| compound | space group | case | functional | mean distance to the nearest neighbour [Å] | distance between the film's outermost nuclei [Å] | shortest distance between two atoms [Å] |
|---|---|---|---|---|---|---|
| FeCoB2(010) | Amm2 | slab thickness = 5.7 Å | PBE | 1.923 | 4.263 | 1.769 |
| gamma-TiCu(001) | P4/nmm | slab thickness = 17.8 Å | PBE | 2.597 | 15.88 | 2.565 |